Computed values

When Hf4Fe3Co (Pmmm, no. 47) is calculated with DFT (LDA) (remark: doubtful), the ΔHf is -0.41 eV per atom.
We ran DFT-r2SCAN on Co2Cu4Al9 (P-3m1, no. 164) and found that its ΔHf is -0.33 eV per atom.
We ran DFT-PBEsol on GeHf2C2Sn (I-4m2) and found that its ΔHf is 0.37 eV per atom.
When W2Re2S5Te3 (P3m1) is calculated with DFT (LDA) (remark: doubtful: it includes the strain energy of another functional's geometry), the ΔHf is -0.48 eV per atom.